DFT results

crystal	space group	method	result	experiment
V2Al2O7	C2/c, no. 15	r²SCAN+U	electron density-of-states effective mass 11 m0; 300 K effective density of conduction-band states N_C 8.6e+20 cm⁻³; energy of the next same-spin conduction band above the lowest conduction band 0.00 eV; opposite-spin CB edge relative to the overall CB minimum 0.95 eV; valence-band hole effective mass 4.2 m0; m_dh* 2.6 m0	-
MgAgBaCl6	C2, no. 5	r²SCAN+rVV10	electron density-of-states effective mass 7.8 m0; 300 K effective density of conduction-band states N_C 5.5e+20 cm⁻³; energy of the next same-spin conduction band above the lowest conduction band 4.68 eV; valence-band hole effective mass 5.2 m0; m_dh* 5.0 m0; N_v at 300 K 2.8e+20 cm⁻³	-
C2H8NO5P	P21/c, no. 14	r²SCAN+rVV10	electron density-of-states effective mass 6.8 m0; 300 K effective density of conduction-band states N_C 4.4e+20 cm⁻³; energy separation between the two lowest conduction bands 0.00 eV; valence-band hole effective mass 11 m0; m_dh* 17 m0; N_v at 300 K 1.7e+21 cm⁻³	-
PuCuCaSe3	Cmcm, no. 63	r2SCAN	electron density-of-states effective mass 11 m0; 300 K effective density of conduction-band states N_C 8.7e+20 cm⁻³; energy of the next same-spin conduction band above the lowest conduction band 0.00 eV; opposite-spin CB edge relative to the overall CB minimum 0.79 eV; valence-band hole effective mass 1.1 m0; m_dh* 1.3 m0	-
TbNaP2S6	P-1, no. 2	r2SCAN	electron density-of-states effective mass 1.2 m0; 300 K effective density of conduction-band states N_C 3.4e+19 cm⁻³; energy separation between the two lowest conduction bands 0.33 eV; valence-band hole effective mass 2.1 m0; m_dh* 4.5 m0; N_v at 300 K 2.4e+20 cm⁻³	-
RaHfP2O8	C2/m, no. 12	r2SCAN	electron density-of-states effective mass 0.96 m0; 300 K effective density of conduction-band states N_C 2.4e+19 cm⁻³; energy separation between the two lowest conduction bands 0.51 eV; valence-band hole effective mass 3.3 m0; m_dh* 5.6 m0; N_v at 300 K 3.3e+20 cm⁻³	-
TbCl2F	C2/c, no. 15	r2SCAN	electron density-of-states effective mass 3.5 m0; 300 K effective density of conduction-band states N_C 1.7e+20 cm⁻³; energy separation between the two lowest conduction bands 0.06 eV; valence-band hole effective mass 2.1 m0; m_dh* 6.0 m0; N_v at 300 K 3.7e+20 cm⁻³	-
ZnO	P3m1, no. 156	r2SCAN	electron density-of-states effective mass 0.19 m0; 300 K effective density of conduction-band states N_C 2.1e+18 cm⁻³; energy separation between the two lowest conduction bands 1.58 eV; valence-band hole effective mass 2.0 m0; m_dh* 3.2 m0; N_v at 300 K 1.5e+20 cm⁻³	ZnO (P63mc): hole mass = 0.59 m_e (overall value)
C10H22N4O8	P1, no. 1	r²SCAN+rVV10	electron density-of-states effective mass 8.9 m0; 300 K effective density of conduction-band states N_C 6.7e+20 cm⁻³; energy separation between the two lowest conduction bands 2.60 eV; valence-band hole effective mass 46 m0; m_dh* 23 m0; N_v at 300 K 2.7e+21 cm⁻³	-
PuAlO3	Pm-3m, no. 221	r2SCAN	electron density-of-states effective mass 9.8 m0; 300 K effective density of conduction-band states N_C 7.7e+20 cm⁻³; energy of the next same-spin conduction band above the lowest conduction band 0.02 eV; valence-band hole effective mass 1.1 m0; m_dh* 1.0 m0; N_v at 300 K 2.7e+19 cm⁻³	-
NaLi2LaAs2	P-3m1	r2SCAN	electron density-of-states effective mass 1.4 m0; 300 K effective density of conduction-band states N_C 4e+19 cm⁻³; energy separation between the two lowest conduction bands 1.21 eV; valence-band hole effective mass 0.52 m0; m_dh* 0.98 m0; N_v at 300 K 2.5e+19 cm⁻³	-
Fe4Nd2Ba2O11	Cmmm, no. 65	r²SCAN+U	electron density-of-states effective mass 2.0 m0; 300 K effective density of conduction-band states N_C 7.2e+19 cm⁻³; energy of the next same-spin conduction band above the lowest conduction band 0.17 eV; valence-band hole effective mass 2.3 m0; m_dh* 5.6 m0; N_v at 300 K 3.4e+20 cm⁻³	-